monoclinic Pb5Se4Cl2 (space group C2/m) by r²SCAN+rVV10 -> magnetization M 0.00 μB/atom
BiOsO4 (space group P-1) by HSE06 -> largest atom-resolved magnetic moment 1.26 μ_B, magnetization 0.00 T
monoclinic Y3GeTaCl5 (space group P21/m) by r²SCAN+rVV10 -> magnetization M 0.00 μB/atom
monoclinic CoMn2S3 (space group C2) by r²SCAN+rVV10 -> largest atom-resolved magnetic moment 4.09 μ_B, magnetization 0.20 T, energy by which FM order is favored over the best competing order -234 meV per magnetic atom